* copper monotelluride (001) on copper(II) sulfide (0001): r2SCAN+rVV10 work of separation 0.39 J/m², shortest distance across 3.19 Å, contact potential -1.15 eV
* 57R-SiC: r2SCAN (remark: signs depend on the cell's orientation) electrons' part of the Pockels coefficient (r13) 0.55 pm/V, electrons' part of the Pockels coefficient (r51) 0.53 pm/V
* Mg₂Pd₂Au (Cmc2₁, orthorhombic): r2SCAN field gradient Vzz (Au) 8.41 ×10²¹ V/m², field gradient's asymmetry (Au) 0.19, quadrupole coupling size (Au) 111 MHz, highest NQR line (Au) 56.0 MHz
* MnAlCl₆ (C2, monoclinic): r2SCAN with spin–orbit coupling orbital moments (spins along [0.90 0 1], Mn) -0.003 μB, orbital moments (spins along b, Mn) -0.004 μB